First-principles data

ZrCl2I2 (P2/c, #13), S_{Cl}, 1/12 substitution by r²SCAN+rVV10 (remark: doubtful: it includes the strain energy of another functional's geometry) → substitution energy 2.08 eV
Ti5Sn3 (P6_3/mcm, #193), Ta_{Ti} (15-fold site), 1/20 substitution by DFT (LDA) (remark: doubtful: it includes the strain energy of another functional's geometry) → substitution energy 0.82 eV
YZrN2 (P4/mmm, #123), In_{Y}, 1/8 substitution by DFT (LDA) (remark: doubtful: it includes the strain energy of another functional's geometry) → substitution energy 4.85 eV
wurtz-stannite Cu2CdSiS4, W_{Cd}, 1/4 substitution by MACE-MPA-0 (machine-learned potential) → substitution energy 2.93 eV
orthorhombic SrSnO3 (Pnma), K substituting for Sr, 1 in 8 by vdW-DF3-opt1 (remark: doubtful: it includes the strain energy of another functional's geometry) → substitution energy 4.86 eV
Fe5Pt4Ni4 (P-1, #2), Mo_{Fe} (next to 4 Fe, 3 Ni and 5 Pt), 1/10 substitution by optB88-vdW (remark: doubtful: it includes the strain energy of another functional's geometry) → substitution energy 0.17 eV
Hf2Zr2NbN5 (I4mm, #107), P_{N} (next to 4 Hf and 2 Zr), 1/25 substitution by PET-OMAD-S (machine-learned potential) → substitution energy 3.46 eV
Ta5Si3 (Fmmm), In substituting for Ta (11-fold site), 1 in 20 by DFT-PBEsol → substitution energy 2.86 eV
Cu2C3S3 (P-1), Pd substituting for Cu (site 3 of 3), 1 in 8 by DFT-r2SCAN → substitution energy 0.06 eV
Ca2Zn4InGa3 (P-4m2, #115), Mg_{In}, 1/4 substitution by vdW-DF2 (remark: doubtful: it includes the strain energy of another functional's geometry) → substitution energy -0.58 eV
PtPd9Zn2 (P4/mmm, #123), Ag_{Pd} (site 1 of 4), 1/36 substitution by DFT-HSE06 (remark: doubtful: it includes the strain energy of another functional's geometry) → substitution energy 0.04 eV
MgHfPt2Bi2 (Fdd2, #43), Nb_{Hf}, 1/4 substitution by DFT (LDA) (remark: doubtful: it includes the strain energy of another functional's geometry) → substitution energy 1.73 eV
AuCu2InSn4 (P-3m1, #164), Pd_{Cu}, 1/8 substitution by MS-B86bl (remark: doubtful: it includes the strain energy of another functional's geometry) → substitution energy -1.16 eV
HfV2O7 (Pa-3), C substituting for O (next to 2 V), 1 in 28 by r²SCAN+D3(BJ)-ATM → substitution energy 7.58 eV
Mg7Ga4 (P-6m2, #187), Si_{Ga} (11-fold site), 1/12 substitution by DFT (LDA) (remark: doubtful: the cell isn't fully relaxed) → substitution energy 0.39 eV
HgZnS2 (P-4m2), P substituting for S, 1 in 16 by PET-MAD-S 1.6 (machine-learned potential) → substitution energy 1.54 eV
Pd2Al (Pnma), Fe substituting for Pd (site 2 of 2), 1 in 16 by MACE-MPA-0 (machine-learned potential) → substitution energy 1.55 eV
Sr2Hf3S8 (C2/m, #12), Se_{S} (site 2 of 3), 1/16 substitution by DFT-r2SCAN → substitution energy 0.44 eV
SrPd2Bi (R-3m), Mg substituting for Bi, 1 in 8 by MS1 (remark: doubtful: it includes the strain energy of another functional's geometry) → substitution energy 0.11 eV
Ti8N4O (P-4m2), C substituting for N (site 2 of 3), 1 in 8 by DFT-PBEsol → substitution energy 1.97 eV
stannite-type Cu2ZnGeTe4, vanadium-on-Ge substitution, 1/5 substitution by DFT-r2SCAN → substitution energy -0.39 eV
Ga2B2P3Sb (P1, #1), Te_{P} (site 2 of 6), 1/12 substitution by DFT-PBEsol (remark: doubtful) → substitution energy 1.78 eV
In3P2Sb (Cm, #8), Cd_{In} (site 6 of 6), 1/18 substitution by SevenNet-0 (machine-learned potential) → substitution energy 0.04 eV
Pt2Al (Fm-3m), Cu substituting for Pt, 1 in 16 by DFT-PBEsol → substitution energy 1.05 eV